First-principles data

Crystal & Case & Theory & Remark & Result \\
\hline
freestanding (110)-oriented tetragonal HfO2 (P42/nmc) thin film with a thickness of 8 cation layers & Miller indices referred to a 3.6 × 3.6 × 5.2 Å cell, 2 H2O adsorbed per 26 Å² surface cell on each side & r2SCAN on r2SCAN+rVV10 geometries & the same calculation in r2SCAN+rVV10 missed its lab check; it may have no barrier to the lower form; only metastable & surface energy (mean of both faces, relative to the crystal and free H2O at 0 K) -0.29 J/m2; energy change from the bare film (per H2O taken up, negative if favorable) -1.740 eV \\
free-standing β-Ga2O3 (001) slab (C2/m phase) with 4 cation layers & indexing cell: 12.2 × 3.0 × 5.8 Å, adsorbates: none & PBEsol on r2SCAN+rVV10 geometries & not checked against measurements; it may have no barrier to the lower form; only metastable & surface energy (mean of both faces) 1.63 J/m2; energy relative to the bulk β (C2/m) phase 474.7 meV per cation; magnitude of the difference between its faces' vacuum levels 1.28 eV \\
unsupported (100) slab of rutile TiO2 (space group P42/mnm) containing 8 cation layers & before adsorption & one-shot HSE06 on r2SCAN+rVV10 orbitals and geometries & not checked against measurements & surface energy (mean of both faces) 0.76 J/m2 \\
free-standing (001) slab of monoclinic (P21/c) ZrO2 with 3 cation layers & before adsorption & PBEsol on r2SCAN+rVV10 geometries & not checked against measurements; it may have no barrier to the lower form; only metastable & surface energy (mean of both faces) 1.71 J/m2; energy relative to the bulk monoclinic (P21/c) phase 956.1 meV per cation; magnitude of the difference between its faces' vacuum levels 0.24 eV \\
unsupported (10-10) slab of corundum-type α-Al2O3 (space group R-3c) containing 12 cation layers & Miller indices referred to a 4.8 × 4.8 × 13.0 Å cell, 3 H2O adsorbed per 62 Å² surface cell on each side & r2SCAN+rVV10 & this method missed its lab check & surface energy (mean of both faces, relative to the crystal and free H2O at 0 K) 0.94 J/m2; energy change from the bare film (per H2O taken up, negative if favorable) -2.196 eV \\
a free-standing (-101) film of 8 cation layers cut from monoclinic (P21/c) Hf0.5Zr0.5O2 & Hf and Zr in alternate planes, with 1 H2O taken up on each face per 35 Å² cell & LDA on r2SCAN+rVV10 geometries & the same calculation in r2SCAN+rVV10 missed its lab check & surface energy (mean of both faces, relative to the crystal and free H2O at 0 K) 0.76 J/m2; energy change from the bare film (per H2O taken up, negative if favorable) -1.780 eV \\
unsupported (001) slab of rutile SnO2 (space group P42/mnm) containing 5 cation layers & before adsorption & HSE06 on r2SCAN+rVV10 geometries & not checked against measurements & surface energy (mean of both faces) 2.11 J/m2; energy relative to the bulk rutile (P42/mnm) phase 1187.7 meV per cation; magnitude of the difference between its faces' vacuum levels 0.00 eV \\
WSi2 (tungsten disilicide) & (1 1 -1) facet, C11b structure, unreconstructed, vicinal to (110), third lowest-energy edge termination in PBEsol at midway chemical potentials, whose least coordinated atom is W with 5 neighbours, with 1 fewer Si atom per period than the crystal and its terraces would have & RPBE on rescaled PBEsol geometries & not checked against measurements & surface energy (chemical potentials midway between the pure elements' limits) 2.69 J/m2 \\